compound  symmetry  functional  remark  mixing energy relative to Ba$_{2}$LaRuO$_{6}$ and Sr$_{2}$LaRuO$_{6}$ in the R$\bar{3}$ structure [meV/atom]
BaSrLaRuO6  R3  PBEsol+SOC  not the ground state; doubtful: it includes the strain energy of another functional's geometry  6.110